| compound | space group | case | theory | result |
|---|---|---|---|---|
| SbCN3 | R-3c | - | r²SCAN | density 6.04 g/cm³; energy above competing phases 319 meV/atom; cohesive energy 4.60 eV/atom |
| CaH(NH2) | I41md | ion: Ca, by: vacancy, directions: 1 | a learned potential (on structures that it relaxed and DFT didn't) | migration barrier for Ca by vacancies along the easiest path, by a learned potential 0.48 eV |
| Y2Ni3Al4Si6 (yttrium nickel aluminum silicide) | I4/mmm | - | PBE | formation energy -0.51 eV per atom |
| Ra4PbTe5 | I4/mmm | - | HSE06 | calculated band gap 1.95 eV |